First-principles data

Boltzmann equation in PET-MAD, on a structure that the potential relaxed and DFT didn't run on KBaSb (#194), temperature: 300 finished: proportion of lattice thermal conductivity due to interband phonon tunnelling at room temperature (Boltzmann transport, machine-learned interatomic potential) = 12.00 %, proportion of heat-carrying phonon scattering due to 4-phonon interactions at room temperature (Peierls-Boltzmann equation, machine-learning force field) = 13.0 %, phonon mean free path at 50% cumulative lattice thermal conductivity at room temperature (BTE, machine-learning potential) = 7.8 nm, BTE-calculated a-axis lattice thermal conductivity κL at room temperature using a machine learning potential (MLP) = 1.08 W/m·K, κL along b at room temperature (BTE, MLIP) = 0.93 W/m·K, κL along c at room temperature (MLIP-BTE) = 0.92 W/m·K
Boltzmann equation in PET-MAD, on a structure that the potential relaxed and DFT didn't run on AgZnSbSe4 (#82), temperature: 300 finished: proportion of lattice thermal conductivity due to interband phonon tunnelling at room temperature (Boltzmann transport, machine-learned interatomic potential) = 4.88 %, proportion of heat-carrying phonon scattering due to 4-phonon interactions at room temperature (Peierls-Boltzmann equation, machine-learning force field) = 20.5 %, phonon mean free path at 50% cumulative lattice thermal conductivity at room temperature (BTE, machine-learning potential) = 46.2 nm, BTE-calculated a-axis lattice thermal conductivity κL at room temperature using a machine learning potential (MLP) = 1.31 W/m·K, κL along b at room temperature (BTE, MLIP) = 1.31 W/m·K, κL along c at room temperature (MLIP-BTE) = 1.55 W/m·K
Boltzmann equation in PET-MAD, on a structure that the potential relaxed and DFT didn't run on CaFe3PtSb12 (#148), temperature: 300 finished: proportion of lattice thermal conductivity due to interband phonon tunnelling at room temperature (Boltzmann transport, machine-learned interatomic potential) = 5.08 %, proportion of heat-carrying phonon scattering due to 4-phonon interactions at room temperature (Peierls-Boltzmann equation, machine-learning force field) = 8.6 %, phonon mean free path at 50% cumulative lattice thermal conductivity at room temperature (BTE, machine-learning potential) = 70.7 nm, BTE-calculated a-axis lattice thermal conductivity κL at room temperature using a machine learning potential (MLP) = 4.00 W/m·K, κL along b at room temperature (BTE, MLIP) = 4.00 W/m·K, κL along c at room temperature (MLIP-BTE) = 4.51 W/m·K
Boltzmann equation in PET-MAD, on a structure that the potential relaxed and DFT didn't run on ZnCo2O4 (#227), temperature: 300 finished: proportion of lattice thermal conductivity due to interband phonon tunnelling at room temperature (Boltzmann transport, machine-learned interatomic potential) = 1.44 %, proportion of heat-carrying phonon scattering due to 4-phonon interactions at room temperature (Peierls-Boltzmann equation, machine-learning force field) = 5.4 %, phonon mean free path at 50% cumulative lattice thermal conductivity at room temperature (BTE, machine-learning potential) = 157.1 nm, BTE-calculated a-axis lattice thermal conductivity κL at room temperature using a machine learning potential (MLP) = 51.90 W/m·K, κL along b at room temperature (BTE, MLIP) = 51.90 W/m·K, κL along c at room temperature (MLIP-BTE) = 51.90 W/m·K
Boltzmann equation in PET-MAD, on a structure that the potential relaxed and DFT didn't run on CaHfPt2Sb2 (P-4m2), temperature: 300 finished: proportion of lattice thermal conductivity due to interband phonon tunnelling at room temperature (Boltzmann transport, machine-learned interatomic potential) = 1.30 %, proportion of heat-carrying phonon scattering due to 4-phonon interactions at room temperature (Peierls-Boltzmann equation, machine-learning force field) = 5.0 %, phonon mean free path at 50% cumulative lattice thermal conductivity at room temperature (BTE, machine-learning potential) = 53.4 nm, BTE-calculated a-axis lattice thermal conductivity κL at room temperature using a machine learning potential (MLP) = 3.55 W/m·K, κL along b at room temperature (BTE, MLIP) = 3.55 W/m·K, κL along c at room temperature (MLIP-BTE) = 3.14 W/m·K
Boltzmann equation in PET-MAD, on a structure that the potential relaxed and DFT didn't run on TiTaIr2SiAs (#115), temperature: 300 finished: proportion of lattice thermal conductivity due to interband phonon tunnelling at room temperature (Boltzmann transport, machine-learned interatomic potential) = 0.20 %, proportion of heat-carrying phonon scattering due to 4-phonon interactions at room temperature (Peierls-Boltzmann equation, machine-learning force field) = 3.4 %, phonon mean free path at 50% cumulative lattice thermal conductivity at room temperature (BTE, machine-learning potential) = 96.7 nm, BTE-calculated a-axis lattice thermal conductivity κL at room temperature using a machine learning potential (MLP) = 20.04 W/m·K, κL along b at room temperature (BTE, MLIP) = 20.04 W/m·K, κL along c at room temperature (MLIP-BTE) = 14.08 W/m·K
Boltzmann equation in PET-OMat, on a structure that the potential relaxed and DFT didn't run on BaDyAgTe3 (#63), temperature: 300 finished: proportion of lattice thermal conductivity due to interband phonon tunnelling at room temperature (Boltzmann transport, machine-learned interatomic potential) = 13.00 %, proportion of heat-carrying phonon scattering due to 4-phonon interactions at room temperature (Peierls-Boltzmann equation, machine-learning force field) = 15.0 %, phonon mean free path at 50% cumulative lattice thermal conductivity at room temperature (BTE, machine-learning potential) = 11.2 nm, BTE-calculated a-axis lattice thermal conductivity κL at room temperature using a machine learning potential (MLP) = 1.21 W/m·K, κL along b at room temperature (BTE, MLIP) = 0.56 W/m·K, κL along c at room temperature (MLIP-BTE) = 0.75 W/m·K
Boltzmann equation in PET-MAD, on a structure that the potential relaxed and DFT didn't run on BeNb2O4 (#194), temperature: 300 finished: proportion of lattice thermal conductivity due to interband phonon tunnelling at room temperature (Boltzmann transport, machine-learned interatomic potential) = 2.78 %, proportion of heat-carrying phonon scattering due to 4-phonon interactions at room temperature (Peierls-Boltzmann equation, machine-learning force field) = 4.0 %, phonon mean free path at 50% cumulative lattice thermal conductivity at room temperature (BTE, machine-learning potential) = 57.0 nm, BTE-calculated a-axis lattice thermal conductivity κL at room temperature using a machine learning potential (MLP) = 20.19 W/m·K, κL along b at room temperature (BTE, MLIP) = 20.19 W/m·K, κL along c at room temperature (MLIP-BTE) = 13.47 W/m·K